Simulation summary

formula & space group & system & theory & remark & result \\
\hline
diplatinum silicide & I4/mmm, No. 139 & freestanding 1.89-nm-thick (001)-oriented thin film, 13 atomic layers, Si-terminated on both sides, T = 300 K, transport along [010] & PBEsol + non-self-consistent spin-orbit coupling on rescaled r²SCAN geometries & not checked against measurements & ballistic conductance per unit width for a Fermi level shift of -0.2 eV 9.29 G₀/nm; ballistic conductance per unit width for a Fermi level shift of -0.1 eV 9.51 G₀/nm; ballistic conductance per unit width for a Fermi level shift of +0.1 eV 9.07 G₀/nm; ballistic conductance per unit width for a Fermi level shift of +0.2 eV 8.42 G₀/nm \\
Al3Sc & Pm-3m & free-standing 1.3 nm thick (110) film, 9 atomic layers, both faces Al-terminated, with 4.2 H atoms/nm² adsorbed in an ordered layer on the top face, 300 K, current along [1-10] & PBEsol on rescaled r²SCAN geometries & not checked against measurements & ballistic-limit G/W 7.87 G₀/nm; area-normalized ballistic conductance 0.471 ×10¹⁵ S/m²; ballistic conductance per area normalized to the bulk value 0.817; σ/σ_bulk (same constant τ) 0.488; ballistic conductance relative to the clean film along the same crystal direction 1.08 \\
molybdenum phosphide & P-6m2, No. 187 & freestanding 3.02-nm-thick (0001)-oriented thin film, 19-atomic-layer slab, Mo termination on both surfaces, ordered H overlayer adsorbed on the upper one at a coverage of 5.5 atoms/nm², 300 K, current ∥ [1-100] & RPBE on rescaled r²SCAN geometries & not checked against measurements & ballistic conductance per unit width for a Fermi level shift of -0.2 eV 22.1 G₀/nm; ballistic conductance per unit width for a Fermi level shift of -0.1 eV 22.1 G₀/nm; ballistic conductance per unit width for a Fermi level shift of +0.1 eV 21.4 G₀/nm; ballistic conductance per unit width for a Fermi level shift of +0.2 eV 20.7 G₀/nm \\
copper & Fm-3m, No. 225 & freestanding 1.07-nm-thick (100)-oriented thin film, 6 atomic layers thick, top surface covered by an ordered nitrogen overlayer at 7.8 atoms nm⁻², T = 300 K, current ∥ [001] & PBEsol on rescaled r²SCAN geometries & not checked against measurements & ballistic conductance per unit width for a Fermi level shift of -0.2 eV 9.10 G₀/nm; ballistic conductance per unit width for a Fermi level shift of -0.1 eV 8.42 G₀/nm; ballistic conductance per unit width for a Fermi level shift of +0.1 eV 9.52 G₀/nm; ballistic conductance per unit width for a Fermi level shift of +0.2 eV 10.2 G₀/nm \\
tantalum carbide & Fm-3m, No. 225 & freestanding 2.97-nm-thick (111)-oriented thin film, 23 atomic layers, Ta-terminated on both sides, T = 300 K, transport along [1-21] & PBEsol + non-self-consistent spin-orbit coupling on rescaled r²SCAN geometries & not checked against measurements & ballistic conductance per unit width for a Fermi level shift of -0.2 eV 22.1 G₀/nm; ballistic conductance per unit width for a Fermi level shift of -0.1 eV 21.7 G₀/nm; ballistic conductance per unit width for a Fermi level shift of +0.1 eV 19.7 G₀/nm; ballistic conductance per unit width for a Fermi level shift of +0.2 eV 22.7 G₀/nm \\
titanium trialuminide & I4/mmm, No. 139 & freestanding 2.88-nm-thick (101)-oriented thin film, D0₂₂ phase, N = 33 layers, Al-terminated both sides, cut at 0.87 Å above the next Al layer, 300 K, j ∥ [010] & PBEsol on rescaled r²SCAN geometries & not checked against measurements & ballistic conductance per unit width for a Fermi level shift of -0.2 eV 19.7 G₀/nm; ballistic conductance per unit width for a Fermi level shift of -0.1 eV 18.2 G₀/nm; ballistic conductance per unit width for a Fermi level shift of +0.1 eV 15.0 G₀/nm; ballistic conductance per unit width for a Fermi level shift of +0.2 eV 12.9 G₀/nm \\
rhodium aluminide & Pm-3m, No. 221 & freestanding 0.43-nm-thick (111)-oriented thin film, 5 atomic layers, Al-terminated on both sides, T = 300 K, transport along [1-21] & RPBE on rescaled r²SCAN geometries & not checked against measurements & ballistic conductance per unit width for a Fermi level shift of -0.2 eV 6.08 G₀/nm; ballistic conductance per unit width for a Fermi level shift of -0.1 eV 4.26 G₀/nm; ballistic conductance per unit width for a Fermi level shift of +0.1 eV 3.76 G₀/nm; ballistic conductance per unit width for a Fermi level shift of +0.2 eV 3.28 G₀/nm \\
AlPt & P213, No. 198 & freestanding 0.73-nm-thick (100)-oriented thin film, thickness: 6 atomic layers, both terminations: Al/Pt, cut 0.92 Å above the next Al/Pt layer, top-face adsorbate: O (ordered, 4.2 atoms/nm²), T: 300 K, current: in-plane <100> axis of lower conductance & PBEsol + non-self-consistent spin-orbit coupling on rescaled r²SCAN geometries & not checked against measurements & ballistic-limit G/W 2.66 G₀/nm; area-normalized ballistic conductance 0.282 ×10¹⁵ S/m²; ballistic conductance per area normalized to the bulk value 1.43; σ/σ_bulk (same constant τ) 0.781; ballistic conductance relative to the clean film along the same crystal direction 0.648 \\
niobium disilicide & P6222, No. 180 & freestanding 1.1-nm-thick (0001)-oriented thin film, at 300 K, for charge transport in the [10-10] direction in a slab of 5 atomic planes & PBEsol on rescaled r²SCAN geometries & not checked against measurements & ballistic-limit G/W 7.72 G₀/nm; area-normalized ballistic conductance 0.547 ×10¹⁵ S/m²; ballistic conductance per area normalized to the bulk value 1.57; σ/σ_bulk (same constant τ) 1.05 \\
rhodium silicide & Pnma, No. 62 & freestanding 0.46-nm-thick (010)-oriented thin film, at 300 K, for charge transport in the [001] direction in a slab of 3 atomic planes & r2SCAN & not checked against measurements; magnetic here, unlike the bulk, perhaps spuriously; functionals differ widely on its moments & ballistic conductance per unit width for a Fermi level shift of -0.2 eV 3.58 G₀/nm; ballistic conductance per unit width for a Fermi level shift of -0.1 eV 3.18 G₀/nm; ballistic conductance per unit width for a Fermi level shift of +0.1 eV 3.04 G₀/nm; ballistic conductance per unit width for a Fermi level shift of +0.2 eV 2.59 G₀/nm \\
tungsten carbide & P-6m2, No. 187 & freestanding 0.71-nm-thick (0001)-oriented thin film, 5-atomic-layer slab, W termination on both surfaces, ordered Cl overlayer adsorbed on the upper one at a coverage of 6.8 atoms/nm², 300 K, current ∥ [11-20] & PBEsol + non-self-consistent spin-orbit coupling on rescaled r²SCAN geometries & not checked against measurements; the adsorbed atoms are so close that they probably repel and overlap & ballistic-limit G/W 5.13 G₀/nm; area-normalized ballistic conductance 0.562 ×10¹⁵ S/m²; ballistic conductance per area normalized to the bulk value 1.88; σ/σ_bulk (same constant τ) 1.41; ballistic conductance relative to the clean film along the same crystal direction 0.840 \\
zirconium disilicide & Cmcm, No. 63 & freestanding 0.73-nm-thick (001)-oriented thin film, at 300 K, for charge transport in the [100] direction in a slab of 4 atomic planes & PBEsol + non-self-consistent spin-orbit coupling on rescaled r²SCAN geometries & not checked against measurements & ballistic-limit G/W 3.79 G₀/nm; area-normalized ballistic conductance 0.404 ×10¹⁵ S/m²; ballistic conductance per area normalized to the bulk value 1.19; σ/σ_bulk (same constant τ) 0.879 \\
Ta2N & P-3m1 & free-standing 1.47 nm thick (0001) film, 9 atomic layers, both faces Ta-terminated and cut 1.26 Å above the next N layer, 300 K, current along [1-100] & PBEsol + non-self-consistent spin-orbit coupling on rescaled r²SCAN geometries & not checked against measurements & ballistic-limit G/W 9.56 G₀/nm; area-normalized ballistic conductance 0.506 ×10¹⁵ S/m²; ballistic conductance per area normalized to the bulk value 0.768; σ/σ_bulk (same constant τ) 0.541 \\
Au & Fm-3m & free-standing 1.19 nm thick (111) film, 5 atomic layers, with 6.8 H atoms/nm² adsorbed in an ordered layer on the top face, 300 K, current along [1-21] & RPBE on rescaled r²SCAN geometries & not checked against measurements & ballistic conductance per unit width for a Fermi level shift of -0.2 eV 10.6 G₀/nm; ballistic conductance per unit width for a Fermi level shift of -0.1 eV 10.8 G₀/nm; ballistic conductance per unit width for a Fermi level shift of +0.1 eV 10.1 G₀/nm; ballistic conductance per unit width for a Fermi level shift of +0.2 eV 10.3 G₀/nm \\
TaN & P-6m2 & free-standing 3.05 nm thick (10-10) film, 24 atomic layers, unlike faces with the top one Ta-terminated, 300 K, current along [0001] & r2SCAN & not checked against measurements & ballistic conductance per unit width for a Fermi level shift of -0.2 eV 11.2 G₀/nm; ballistic conductance per unit width for a Fermi level shift of -0.1 eV 8.87 G₀/nm; ballistic conductance per unit width for a Fermi level shift of +0.1 eV 5.76 G₀/nm; ballistic conductance per unit width for a Fermi level shift of +0.2 eV 4.97 G₀/nm \\
cobalt monosilicide & P213, No. 198 & freestanding 1.75-nm-thick (100)-oriented thin film, thickness: 32 atomic layers, both terminations: Co/Si, cut 0.87 Å above the next Co/Si layer, top-face adsorbate: N (ordered, 5.2 atoms/nm²), T: 300 K, current: in-plane <100> axis of lower conductance & RPBE on rescaled r²SCAN geometries & not checked against measurements; functionals differ widely on its moments & ballistic-limit G/W 3.32 G₀/nm; area-normalized ballistic conductance 0.145 ×10¹⁵ S/m²; ballistic conductance per area normalized to the bulk value 1.92; σ/σ_bulk (same constant τ) 1.48; G↑/(G↑ + G↓) in the ballistic limit (↑ = majority spin) 53 %; ballistic conductance relative to the clean film along the same crystal direction 0.802 \\